Calculated properties

amorphous GeSe2, one Xe atom, at one cell's bottleneck, centred 2.5 Å from the nearest atom of the undisturbed glass, closest contact Xe to Se 3.16 Å by r2SCAN on r2SCAN+rVV10 geometries (remark: not checked against measurements; a learned potential made the glass; the top is approximate, as no saddle converged) -> activation energy for permeation, from the gas phase to the top of the easiest path through the glass 1.66 eV, percolation barrier for diffusion through the glass, measured from the deepest site 1.60 eV
GeS₂ in non-crystalline form, one Kr atom, at one cell's bottleneck, in a ring of 12 Ge and 12 S atoms, centred 2.74 Å from the nearest atom of the undisturbed glass, closest contact Kr to S 3.21 Å by r2SCAN on r2SCAN+rVV10 geometries (remark: not checked against measurements; a learned potential made the glass) -> activation energy for permeation, from the gas phase to the top of the easiest path through the glass 0.57 eV, percolation barrier for diffusion through the glass, measured from the deepest site 0.67 eV